Computed values

Q: What does hybrid DFT (HSE06) give for EuNiAtO6 in P312?
A: The magnitude of the largest Eu magnetic moment within atomic spheres is 5.92 Bohr magnetons and the magnitude of the largest Ni magnetic moment within atomic spheres is 1.71 Bohr magnetons.

Task: estimate the hybrid DFT (HSE06) result for Ag2 F8 Na1 Rh1 in P-1.
Answer: magnitude of the largest Rh magnetic moment within atomic spheres 0.61 Bohr magnetons, magnitude of the largest Ag magnetic moment within atomic spheres 0.31 Bohr magnetons and magnitude of the largest F magnetic moment within atomic spheres 0.15 Bohr magnetons